First-principles data

At the DFT (r2SCAN) level, a missing oxygen atom near the interface of o-HfO2(100) on a-SiO2 (site in the amorphous SiO2 film, 1.9 Å off interface 1, CN = 2 (Si)) (remark: one site in one model; the defect moves or rebonds away from this site; not converged with the cell's size; the same calculation in HSE06 missed its lab check) shows an E_t − E_V (+2/0, o-HfO2) of 1.43 eV. According to TASK, an O vacancy near the interface of orthorhombic HfO2(100) on amorphous Al2O3 (1.3 Å into the amorphous Al2O3 from interface 1, at a site bonded to 3 Al) (remark: one site in one model; a metastable level in HSE06; the same calculation in HSE06 missed its lab check) has an E_t − E_V (+1/0, o-HfO2) of 3.03 eV.